crystal & system & functional & remark & energy of the pre-reaction complex relative to the gas-phase molecule and the bare glass [eV] \\
\hline
ZrSiO$_4$ in the amorphous state & reaction Si-O + NH3 → Si-NH2 + H-O of one molecule with one Si-O bond, at a representative 1.64 Å Si–O bond, with the attacked Si coordinated by 4 O, and the leaving O by 1 Si and 2 Zr at 113° and 132° to that bond & rev-vdW-DF2 on r²SCAN+rVV10 geometries & not checked against measurements; a learned potential made the glass; other bonds change too; the search is unsure in glasses with a metal & -1.06 \\
amorphous Si$_{40}$O$_{70}$ (SiOₓ, x = 1.75) & reaction Si-O + HCl → Si-Cl + H-O of one molecule with one Si-O bond, for one representative 1.62 Å Si–O bond, attacked Si coordinated by 4 O, leaving O by 2 Si, Si–O–Si angle 127° & PBE0-D3(BJ) on r²SCAN+rVV10 geometries & not checked against measurements; the glass is a bond-switching model & -0.22 \\
SnO$_2$ in the amorphous state & reaction Sn-O + NH3 → Sn-NH2 + H-O of one molecule with one Sn-O bond, for one 2.04 Å Sn–O bond selected for low product energy, attacked Sn coordinated by 6 O, leaving O by 2 Sn, Sn–O–Sn angle 141° & r²SCAN+rVV10 & not checked against measurements; a learned potential made the glass; other bonds change too; the search is unsure in glasses with a metal & 0.20 \\
HfAl$_2$O$_5$ in the amorphous state & reaction Hf-O + H2 → Hf-H + H-O of one molecule with one Hf-O bond, for one 1.93 Å Hf–O bond chosen for its low-energy transition state, attacked Hf coordinated by 7 O, leaving O by 2 Hf, Hf–O–Hf angle 150° & rev-vdW-DF2 on r²SCAN+rVV10 geometries & not checked against measurements; a learned potential made the glass; the search is unsure in glasses with a metal & 0.62 \\
amorphous SiC:H with a hydrogen content of 42 at.% (simulation cell Si$_{40}$C$_{44}$H$_{60}$) & reaction Si-H + H2S → Si-SH + H2 of one molecule with one Si-H bond, 1.48 Å bond taken as typical, attacked Si (1 H, 1 C, 2 Si), leaving H (1 Si) & r²SCAN on r²SCAN+rVV10 geometries & not checked against measurements; the glass is a bond-switching model & 0.48 \\
HfSiO$_4$ in the amorphous state & reaction Hf-O + CH3OH → Hf-OCH3 + H-O of one molecule with one Hf-O bond, at one 1.98 Å bond selected for a low transition-state energy, attacked Hf coordinated by 6 O, leaving O by 1 Si and 1 Hf, Hf–O–Si angle 142° & rev-vdW-DF2 on r²SCAN+rVV10 geometries & not checked against measurements; a learned potential made the glass; other bonds change too; the search is unsure in glasses with a metal & -0.69 \\
BPSG (Si$_{28}$B$_6$P$_4$O$_{75}$ model, Si:B:P = 14:3:2) & reaction P=O + H2 → P(H)-OH of one molecule with one P=O bond, reactive P=O bond of 1.45 Å, one chosen for a low product, attacked P bound to 4 O, double-bond O bound to 1 P & r²SCAN on r²SCAN+rVV10 geometries & not checked against measurements; the glass is a bond-switching model & 0.44 \\
LaAlO$_3$ in the amorphous state & reaction Al-O + H2O → Al-OH + H-O of one molecule with one Al-O bond, at one 1.76 Å bond picked for a low transition state and for a low product, with the attacked Al bonded to 4 O, and the leaving O to 2 Al and 1 La at angles of 95° and 121° to the bond & PBE0-D3(BJ) on r²SCAN+rVV10 geometries & not checked against measurements; a learned potential made the glass; other bonds change too; the search is unsure in glasses with a metal; the energy may include a settling of the glass & -0.48 \\
hybrid organosilica glass (SiCOH) with CH$_2$ substituted for one in four bridging oxygens (simulation cell Si$_{32}$C$_{16}$O$_{48}$H$_{32}$) & reaction Si-C + HBr → Si-Br + H-C of one molecule with one Si-C bond, one bond chosen for a low TS, 1.87 Å long, coordination 2 O + 2 C at the attacked Si and 2 H + 2 Si at the leaving C, angles to the bond at that C 109°, 110°, 111° & r²SCAN on r²SCAN+rVV10 geometries & not checked against measurements; the glass is a bond-switching model & -0.22 \\
InGaZnO$_4$ in the amorphous state & reaction Ga-O + NH3 → Ga-NH2 + H-O of one molecule with one Ga-O bond, one scissile bond of 1.85 Å chosen for a low-energy product, 5 O around the attacked Ga, 1 Ga and 2 In around the leaving O at 97° and 150° to the scissile bond & r²SCAN+rVV10 & not checked against measurements; a learned potential made the glass; other bonds change too; the search is unsure in glasses with a metal; includes a lasting rearrangement of the glass & -0.27 \\
Al$_3$O$_3$N in the amorphous state & reaction Al-N + H2 → Al-H + H-N of one molecule with one Al-N bond, for one 1.93 Å bond taken because it yields a low product, the attacked Al being bonded to 2 O and 2 N and the leaving N to 4 Al, with angles of 100°, 107° and 107° to that bond & r²SCAN+rVV10 & not checked against measurements; a learned potential made the glass; other bonds change too; the search is unsure in glasses with a metal & 1.30 \\
CaMgSi$_2$O$_6$ in the amorphous state & reaction Si-O + NH3 → Si-NH2 + H-O of one molecule with one Si-O bond, at one 1.62 Å bond picked for a low transition state, with the attacked Si bonded to 4 O, and the leaving O to 1 Si, 2 Mg and 1 Ca at angles of 77°, 96° and 147° to the bond & rev-vdW-DF2 on r²SCAN+rVV10 geometries & not checked against measurements; a learned potential made the glass; other bonds change too; the search is unsure in glasses with a metal & -0.27 \\